{"formula": "TaTiZn", "sg": "P4/nmm, no. 129", "xc": "HSE06", "density of states N(E) averaged over approximately EF ± 0.2 eV [states/eV per atom]": 0.494}
{"formula": "ZnAu2Pd2", "sg": "I4/mmm, no. 139", "xc": "optB88-vdW", "density of states N(E) averaged over approximately EF ± 0.2 eV [states/eV per atom]": 0.262}